Computed values

1. V₂N in P-31m, #162, Sb at an interstitial site (Sbᵢ): optB86b-vdW on r2SCAN geometries (remark: not checked against measurements) dissolution energy of Sb, referenced to bulk Sb 6.93 eV
2. polar orthorhombic (Pca21) HfO2 with La on 3.12% of the cation sites and V on 3.12% of the cation sites, stress-free, one quasi-random Hf30LaVO64 cell, uniform polarization reversal with the polar and spacer layers swapping roles: PBEsol (remark: not checked against measurements) energy difference between the reversed and initial states at fixed dopant positions -1.3 meV per formula unit, spontaneous polarisation along c, taken as half the switched charge 49.5 μC cm⁻²
3. amorphous SnO2, reaction Sn-O + NH3 → Sn-NH2 + H-O of one molecule with one Sn-O bond, at one 2.12 Å bond picked as typical, with the attacked Sn bonded to 6 O, and the leaving O to 4 Sn at angles of 95°, 100° and 117° to the bond, in the product: r2SCAN+rVV10 (remark: a learned potential made the glass; other bonds change too) separation between the Sn under attack and the departing O 2.87 Å, Sn(attacked)–N(molecule) distance 2.14 Å, distance between the attacking molecule's nitrogen and the transferring hydrogen 1.83 Å, interatomic distance between the departing O and the migrating H 0.97 Å
4. amorphous SiC:H with a hydrogen content of 42 at.% (simulation cell Si₄₀C₄₄H₆₀), reaction Si-CH3 + H2S → Si-SH + CH4 of one molecule with one Si-CH3 bond, at one 1.89 Å bond picked as typical, with the attacked Si bonded to 4 C, and the leaving C to 3 H and 1 Si at angles of 111°, 111° and 112° to the bond, in the product: r2SCAN+rVV10 (remark: the glass is a bond-switching model) Si(attacked)–S(molecule) distance 2.18 Å
5. the reaction Ir(acac)3(g) + 3/4 CH3OH(g) → Ir(s) + 3 Hacac(g) + 3/4 CO(g), Hacac: acetylacetone (enol), acac: acetylacetonate: optB88-vdW//rev-vdW-DF2 (remark: this method missed its lab check, putting depositions too far uphill) ΔEel for the reaction 0.11 eV, ΔG_rxn (200 °C, each gas at 1 bar) -1.86 eV, ΔG_rxn (300 °C, each gas at 1 bar) -2.22 eV, ΔG_rxn (400 °C, each gas at 1 bar) -2.58 eV
6. fluorinated monoclinic HfO2(-111), with 18.3 F per nm², after 4.6 exchanges per nm² of O for 2 F, one impact of a neutral 50 eV Ar atom, incident along the normal, on a line that passes 0.85 Å from F 2.1 Å below the top and 1.61 Å from Hf 2.9 Å below the top, slab at 0 K, depths below the host's highest atom, negative above it: r2SCAN molecular dynamics (remark: one trajectory, not a mean) depth coordinate of the projectile at time 0.8 fs -2.51 Å, depth coordinate of the projectile at time 5 fs -1.86 Å, depth coordinate of the projectile at time 9.2 fs -1.21 Å, depth coordinate of the projectile at time 13.4 fs -0.56 Å, depth coordinate of the projectile at time 17.6 fs 0.09 Å, depth coordinate of the projectile at time 21.9 fs 0.73 Å
7. perovskite BaZrO₃ with 1 In and 1 Nb both substituting for Zr per 8 formula units, lowest arrangement found, stress-free, space group P-1: PBEsol (remark: not checked against measurements; its symmetry isn't settled) computed bandgap energy 2.52 eV
8. SiC in P6₃mc, #186, Mg_Si at an a-type edge threading dislocation, 4H polytype, Burgers vector 1/3⟨11-20⟩, line along [0001], glide plane (1-100), lowest core structure found, one defect per 10.1 Å of line: r²SCAN (remark: this method missed its lab check in Si; may not be converged with the cell's size; a better reconstructed core would probably bind less) binding energy to the dislocation (positive = attractive) at a Fermi level 0.69 eV above the VBM 4.15 eV, binding energy to the dislocation (positive = attractive) at a Fermi level 1.38 eV above the VBM 2.94 eV
9. otherwise hydrogen-covered silicon (110) face, band of the rock of SiH2 bonded to Cl and Ge (one mode per cell) at the reacting site after the step SiH2Cl2(g) → SiH2Cl* + Cl* (at two bonded surface atoms (bare Si and bare Ge)), 1.3 nm² cell: PBEsol (remark: not checked against measurements; the product may have lower forms) infrared intensity I⊥ (per cell, field perpendicular to the surface plane) 1.0 km/mol
10. monoclinic ZrO₂, Cd substitutional on Zr (Cd_Zr), charge -1, spin 1/2, about C1 symmetry, nucleus: Zr with 7 O at 2.10 to 2.17 Å, 2.1 Å from the atom with the most spin: r2SCAN on HSE06 geometries (remark: this charge is never the stable one) ⁹¹Zr quadrupole coupling constant CQ -36.5 MHz, net spin within the atom's Voronoi cell -0.017 electrons
11. B₂H₆ on an initially clean (10-10) surface of GaN, coverage 1.01 per nm², reacted: 1 of its B on 1 N, 1 of its H on 1 Ga, rearranged, and in the adsorbate 1 B-H bond opened: ωB97M-V//r2SCAN+rVV10 (remark: not checked against measurements; other products may be lower) reactive adsorption energy from the gas (negative if exothermic) -2.16 eV
12. carbon occupying one sulfur site in a single layer of 2H-WS₂ in vacuum with both in-plane lattice constants reduced by 2%: r2SCAN+rVV10 with spin–orbit coupling (remark: such values missed their lab check) (−/0) acceptor level above the valence band 0.91 eV, (−/0) acceptor level below the conduction band 0.85 eV, (0/-1) transition level referenced to vacuum -4.74 eV, (2−/−) double acceptor level above the valence band 2.41 eV, (2−/−) double acceptor level below the conduction band -0.65 eV, (-1/-2) transition level referenced to vacuum -3.24 eV
13. the gas-phase abstraction Ta(CH3O)5 + Cl → Ta(CH3O)4(HCHO) + HCl: collision theory for hard spheres 5 Å across (remark: not checked against measurements; no saddle was found, and the real rate may be far lower) upper bound on log10(k∞/cm³ molecule⁻¹ s⁻¹) at 100 °C -9.4, upper bound on log10(k∞/cm³ molecule⁻¹ s⁻¹) at 200 °C -9.4, upper bound on log10(k∞/cm³ molecule⁻¹ s⁻¹) at 300 °C -9.3, upper bound on log10(k∞/cm³ molecule⁻¹ s⁻¹) at 400 °C -9.3
14. Hf-doped layered hexagonal AlN with charge-compensating cation vacancies (Hf on 6.25%, vacancies on 2.08% of cation sites), layers held flat, clamped to the wurtzite phase's (0001) plane at +3% biaxial strain, one quasi-random Al44Hf3N48 cell: r²SCAN (remark: not checked against measurements) a 3.236 Å, lattice constant c 4.333 Å
15. MgO, Nb substitutional on Mg (Nb_Mg), charge +2, spin 1/2, about D4h symmetry: r2SCAN on HSE06 geometries total spin population on the Mg atoms 0.02 electrons, total spin population on the Nb atoms 0.75 electrons, total spin population on the O atoms 0.23 electrons
16. InP, H at an interstitial site adjacent to a Be substitutional on In (Hᵢ–Be_In), charge 0, atom: P with 1 H at 1.42 Å and 3 In at 2.57 Å, 1.4 Å from the defect: PBEsol ΔSCF on r2SCAN geometries (remark: such values missed their lab check, which had only other elements; one k-point can split like atoms by about 0.3 eV) ΔEB(P 2p) relative to the perfect crystal 0.50 eV